First-principles data

formula & space group & case & functional & site-projected magnetic moment at the solute, μ$_{solute}$ [μ_B] & change in total magnetic moment due to the defect [μ_B] \\
\hline
hcp Co & P63/mmc & In on Co's site & RPBE & -0.1 & -3.2 \\